Within r2SCAN meta-GGA, SrCuAs (P-6m2) is found to have a bulk modulus K of 64 GPa.

GdLa3O (Pm-3m) was studied in r2SCAN+rVV10, where its bulk modulus K equals 50 GPa.

Bi4As2S3 (P-3m1) was studied in r2SCAN+rVV10, where its bulk modulus K equals 44 GPa.

Within r2SCAN+U, CdV2(P2O7)2 (P-1) is found to have a bulk modulus K of 85 GPa.

Within r2SCAN meta-GGA, Al6CuLa (P4/mmm) is found to have a bulk modulus K of 82 GPa.

Within r2SCAN meta-GGA, La2Co3As4 (P-4m2) is found to have a bulk modulus K of 105 GPa.

Within r2SCAN meta-GGA, Rh5Zr3 (Cmcm) is found to have a bulk modulus K of 196 GPa.

AgIrCa2N (P4/mmm) was studied in r2SCAN meta-GGA, where its bulk modulus K equals 87 GPa.

Within r2SCAN meta-GGA, SnCuSc (F-43m) is found to have a bulk modulus K of 94 GPa.

AuCaSi2 (P21/m) was studied in r2SCAN meta-GGA, where its bulk modulus K equals 88 GPa.

perovskite TmLaO3 was studied in r2SCAN meta-GGA, where its bulk modulus K equals 156 GPa.

ZnAgBaAs2 (I-4m2) was studied in r2SCAN meta-GGA, where its bulk modulus K equals 54 GPa.